GGA-PBE run on FeCoNi, (001)-oriented slab, about 12 Å thick, orientation given in the ordered crystal's axes, with ruthenium in place of the outermost iron finished: mean nearest-neighbor separation = 2.450 Å, distance between the outermost atomic planes = 10.33 Å, nearest-neighbour separation between a substitutional atom and the host film = 2.455 Å
r2SCAN meta-GGA run on tetragonal V2MnCo in P4/mmm, no. 123 (remark: doubtful) finished: total magnetic moment per atom = 0.48 Bohr magnetons per atom
GGA-PBEsol run on Cs2LiGaH6 in P-3m1 finished: atomic volume = 15.3 Å³ per atom
GGA-PBE run on MgH2 in Imma, neutral H vacancy (2-fold site), 72-atom cell finished: cell spin magnetic moment = 1.001 Bohr magnetons, maximum atom-resolved spin moment = 0.053 Bohr magnetons
MEAM (force field) run on monoclinic CoCu in C2/m, no. 12 (remark: without LO-TO splitting) finished: ω_max(Γ) = 240 cm-1
GGA-PBE run on trigonal TaNbN in P31m, no. 157, neutral boron in an interstitial position (B_i), 27-atom cell, μi = μi(pure element) finished: formation energy = 0.80 eV
HSE06 hybrid DFT run on (10-10)-oriented alpha-NaS surface, 4.4 Å slab finished: electron affinity χ = 1.88 eV
GGA-PBE run on CaBGeP, (100)-oriented slab, approximately 8 Å thick, indexed in the unit cell of the ordered structure finished: calculated band gap = 0.00 eV